First-principles data

Q: What does MACE-MPA-0+D3(BJ) (machine-learned potential) give for Mg4ZrGeO8 (I-4)?
A: The shear modulus (Hill average) is 29.11 GPa, the Young's modulus (Hill average) is 78.72 GPa, the highest zone-centre vibration of the computed cell is 736.6 cm⁻¹ and the Poisson's ratio (Hill average) is 0.352.